Computed values

Q: What does G0W0@r²SCAN give for trigonal La$_{4}$Pb$_{2}$I$_{3}$ (P$\bar{3}$m1, trigonal) (start: r²SCAN)?
A: The G_0W_0(r²SCAN) QP spectral weight Z at the Fermi energy is 0.64, the G0W0 band narrowing at the Fermi level (r2SCAN starting point) is -34 % and the G0W0 occupied bandwidth (r2SCAN starting point) is 2.44 eV.

Q: What does G0W0@r²SCAN give for cubic NbSrBaSiO$_{6}$ (F$\bar{4}$3m, cubic) (start: r²SCAN)?
A: The G_0W_0(r²SCAN) QP spectral weight Z at the Fermi energy is 0.48, the G0W0 band narrowing at the Fermi level (r2SCAN starting point) is 18 % and the G0W0 occupied bandwidth (r2SCAN starting point) is 0.51 eV.

Task: estimate the G0W0@r²SCAN result for monoclinic Nb$_{5}$Sr$_{3}$O$_{15}$ (C2/m, monoclinic) (start: r²SCAN).
Answer: G_0W_0(r²SCAN) QP spectral weight Z at the Fermi energy 0.615, G0W0 band narrowing at the Fermi level (r2SCAN starting point) -2 % and G0W0 occupied bandwidth (r2SCAN starting point) 0.38 eV

Task: estimate the G0W0@r²SCAN result for tetragonal Ga$_{2}$Ir$_{2}$Ca (P4/nmm, tetragonal) (start: r²SCAN).
Answer: G_0W_0(r²SCAN) QP spectral weight Z at the Fermi energy 0.71, G0W0 band narrowing at the Fermi level (r2SCAN starting point) 4 % and G0W0 occupied bandwidth (r2SCAN starting point) 10.32 eV

Task: estimate the G0W0@r²SCAN result for Y3Se3S (I4132) (start: r²SCAN).
Answer: G_0W_0(r²SCAN) QP spectral weight Z at the Fermi energy 0.68, G0W0 band narrowing at the Fermi level (r2SCAN starting point) -5 % and G0W0 occupied bandwidth (r2SCAN starting point) 0.96 eV

Q: What does G0W0@r²SCAN give for TlMo6O17 (P-3m1) (start: r²SCAN)?
A: The G_0W_0(r²SCAN) QP spectral weight Z at the Fermi energy is 0.64, the G0W0 band narrowing at the Fermi level (r2SCAN starting point) is -13 % and the G0W0 occupied bandwidth (r2SCAN starting point) is 0.95 eV.

Task: estimate the G0W0@r²SCAN result for HfBe2 (P6/mmm) (start: r²SCAN).
Answer: G_0W_0(r²SCAN) QP spectral weight Z at the Fermi energy 0.71, G0W0 band narrowing at the Fermi level (r2SCAN starting point) 1 % and G0W0 occupied bandwidth (r2SCAN starting point) 8.34 eV

Task: estimate the G0W0@r²SCAN result for hexagonal Co$_{3}$Cr (P$\bar{6}$m2, hexagonal) (start: r²SCAN).
Answer: G_0W_0(r²SCAN) QP spectral weight Z at the Fermi energy 0.62, G0W0 band narrowing at the Fermi level (r2SCAN starting point) 11 % and G0W0 occupied bandwidth (r2SCAN starting point) 9.67 eV

Task: estimate the G0W0@r²SCAN result for rhombohedral In$_{5}$Te$_{6}$ (R$\bar{3}$m, rhombohedral) (start: r²SCAN).
Answer: G_0W_0(r²SCAN) QP spectral weight Z at the Fermi energy 0.738, G0W0 band narrowing at the Fermi level (r2SCAN starting point) -2 % and G0W0 occupied bandwidth (r2SCAN starting point) 7.10 eV

Task: estimate the G0W0@r²SCAN result for monoclinic Sn$_{4}$Na$_{3}$S$_{8}$ (P2/m, monoclinic) (start: r²SCAN).
Answer: G_0W_0(r²SCAN) QP spectral weight Z at the Fermi energy 0.624, G0W0 band narrowing at the Fermi level (r2SCAN starting point) -11 % and G0W0 occupied bandwidth (r2SCAN starting point) 1.50 eV

Task: estimate the G0W0@r²SCAN result for tetragonal Ta$_{2}$B (I4/mcm, tetragonal) (start: r²SCAN).
Answer: G_0W_0(r²SCAN) QP spectral weight Z at the Fermi energy 0.74, G0W0 band narrowing at the Fermi level (r2SCAN starting point) 1 % and G0W0 occupied bandwidth (r2SCAN starting point) 11.17 eV

Task: estimate the G0W0@r²SCAN result for CaRu2Ge2 (I4/mmm) (start: r²SCAN).
Answer: G_0W_0(r²SCAN) QP spectral weight Z at the Fermi energy 0.66, G0W0 band narrowing at the Fermi level (r2SCAN starting point) 6 % and G0W0 occupied bandwidth (r2SCAN starting point) 5.29 eV